{"formula": "non-crystalline SiO₂ with 4.1 surface OH groups per square nanometer", "case": "reaction [C4H10O3P]* + Mo(CO)6 → [C4H10O3P]Mo(CO)5* + CO at a full inhibitor layer of butylphosphonic acid (bound by BuPO3H2 + OH* → PC4H10O3* + H2O; 3.4 per nm²), less one molecule per cell,, supercell area of 1.45 nm²", "xc": "r2SCAN+rVV10", "remark": "not checked against measurements; an unconfirmed saddle; one patch of a glass that a learned potential made; the slab has a lower form", "apparent activation energy relative to the separated reactants [eV]": 0.40, "activation barrier from the adsorbed state [eV]": 1.25}